{"formula": "BiMg2O2(PO4)", "sg": "Pnma", "xc": "r2SCAN meta-GGA", "electronic dielectric constant": 3.31, "ionic permittivity": 8.21, "n": 1.82, "n_max − n_min": 0.132, "normal-incidence reflectivity from ε∞": 0.085, "αe [Å³ per formula unit]": 12.8}
{"formula": "GeSe2", "sg": "Ibam", "xc": "r2SCAN and r2SCAN+rVV10", "electronic dielectric constant": 5.78, "ionic permittivity": 1.64, "n": 2.40, "n_max − n_min": 0.598, "normal-incidence reflectivity from ε∞": 0.170, "αe [Å³ per formula unit]": 12.8, "experiment": "GeSe2 (phase not stated): refractive index 2.83 (at 589 nm, middle principal value)"}
{"formula": "SrHgAs2O7", "sg": "P-1", "xc": "r2SCAN meta-GGA", "electronic dielectric constant": 3.53, "ionic permittivity": 7.37, "n": 1.88, "n_max − n_min": 0.083, "normal-incidence reflectivity from ε∞": 0.093, "αe [Å³ per formula unit]": 16.9}
{"formula": "BaCu2O3", "sg": "Cmmm", "xc": "HSE06 hybrid DFT", "electronic dielectric constant": 4.56, "n": 2.13, "n_max − n_min": 0.577, "normal-incidence reflectivity from ε∞": 0.131, "αe [Å³ per formula unit]": 11.6}
{"formula": "Ni2InSbO6", "sg": "R3", "xc": "r2SCAN+U and HSE06", "electronic dielectric constant": 4.26, "ionic permittivity": 6.14, "n": 2.06, "n_max − n_min": 0.023, "normal-incidence reflectivity from ε∞": 0.121, "αe [Å³ per formula unit]": 13.8}
{"formula": "Al4SiO8", "sg": "C2/m", "xc": "r2SCAN meta-GGA", "electronic dielectric constant": 2.91, "ionic permittivity": 5.50, "n": 1.70, "n_max − n_min": 0.046, "normal-incidence reflectivity from ε∞": 0.068, "αe [Å³ per formula unit]": 11.5, "experiment": "Al4SiO8 (2:1 mullite, Pbam): refractive index 1.66 (approximate average index)"}
{"formula": "K2V3O8", "sg": "P4bm", "xc": "HSE06 hybrid DFT", "electronic dielectric constant": 3.15, "n": 1.77, "n_max − n_min": 0.215, "normal-incidence reflectivity from ε∞": 0.078, "αe [Å³ per formula unit]": 20.7}
{"formula": "LiLa2VO6", "sg": "P-1", "xc": "HSE06 hybrid DFT", "electronic dielectric constant": 3.70, "n": 1.92, "n_max − n_min": 0.058, "normal-incidence reflectivity from ε∞": 0.100, "αe [Å³ per formula unit]": 15.8}
{"formula": "Sc3RhS6", "sg": "R-3", "xc": "r2SCAN meta-GGA", "electronic dielectric constant": 11.2, "ionic permittivity": 8.92, "n": 3.34, "n_max − n_min": 0.260, "normal-incidence reflectivity from ε∞": 0.291, "αe [Å³ per formula unit]": 36.5}
{"formula": "SiSF2", "sg": "Pnna", "xc": "HSE06 hybrid DFT", "electronic dielectric constant": 2.49, "n": 1.58, "n_max − n_min": 0.163, "normal-incidence reflectivity from ε∞": 0.050, "αe [Å³ per formula unit]": 5.81}
{"formula": "Na4P2Se6", "sg": "Cmce", "xc": "r2SCAN and r2SCAN+rVV10", "remark": "has imaginary modes", "electronic dielectric constant": 4.86, "ionic permittivity": 3.14, "n": 2.20, "n_max − n_min": 0.117, "normal-incidence reflectivity from ε∞": 0.141, "αe [Å³ per formula unit]": 41.1}
{"formula": "mullite-type PbAlO(BO3)", "xc": "HSE06 hybrid DFT", "electronic dielectric constant": 3.82, "n": 1.95, "n_max − n_min": 0.100, "normal-incidence reflectivity from ε∞": 0.104, "αe [Å³ per formula unit]": 9.39}